{"compound": "Ta3Nb3C4P2", "space_group": "R32", "method": "PET-OMat-S (machine-learned potential)", "remark": "doubtful: the cell and its end members may not have kept one structure", "energy of mixing from TaNbC2 and TaNbP2 in the P-6m2 structure [meV/atom]": 202.0}